Computed values

crystal & space group & case & method & result & experiment \\
\hline
actinium(III) oxide & P$\bar{3}$m1, #164 & - & r2SCAN+rVV10 & shear modulus 42 GPa; Young's modulus 113 GPa & - \\
barium manganese oxide (Ba$_3$MnO$_4$) & Fm$\bar{3}$m, #225 & - & r2SCAN & largest atomic moment 4.88 μB; magnetisation 0.08 T; lead of parallel spins over the best other order -15 meV per magnetic atom & - \\
Ba3 Br1 Fe1 Te4 & I4/mcm, #140 & - & PBE & formation energy -1.3 eV/atom & - \\
Cs-K-Au compound CsK$_3$Au$_4$ & Pmm2, #25 & nonmagnetic calculation & r2SCAN & density 6.25 g/cm³; cohesive energy 2.45 eV/atom & - \\
Ba(OH)2·2H2O & Pm & - & HSE06 & calculated least direct gap 6.47 eV & - \\
cesium cobalt fluoride (Cs$_5$Co$_2$F$_{12}$) & P4/m, #83 & - & r2SCAN+U & volume 20 Å³/atom & - \\
Sc-Mg-Au compound ScMg$_5$Au$_4$ & R$\bar{3}$m, #166 & - & r2SCAN & shear modulus 30 GPa; Young's modulus 79 GPa & - \\
Ti3W2Ir3 & P63/mcm & - & PBE & formation energy -0.4 eV/atom & - \\
HgSe & R-3c & - & r2SCAN+rVV10 & net magnetic moment 0.0 μB/atom & - \\
hexagonal TmNi3Be2 & P6/mmm & - & PBE & bulk modulus 141 GPa & - \\
Ba1 C1 F2 O3 Zn1 & P6$_3$/m, #176 & nonmagnetic calculation & r2SCAN+rVV10 & bulk modulus 77 GPa & - \\
barium gallium germanide (BaGaGe$_5$) & Cm, #8 & - & r2SCAN & formation energy -0.2 eV/atom & - \\
RuBeP & P4/nmm & - & r2SCAN & net magnetic moment 0.0 μB/atom & - \\
wurtz-stannite Cu$_2$MgSiS$_4$ & - & - & r2SCAN+rVV10 & density 3.46 g/cm³; energy above competing phases 9 meV/atom; cohesive energy 4.25 eV/atom & density 3.392 g/cm³ (orthorhombic, from X-ray cell) \\
Rb2TlGaF6 & F-43m & - & HSE06 & net magnetic moment 0.0 μB/atom & - \\
yttrium magnesium zirconium silicide (Y$_2$Mg$_3$ZrSi$_4$) & Amm2, #38 & - & r2SCAN & formation energy -0.6 eV/atom & - \\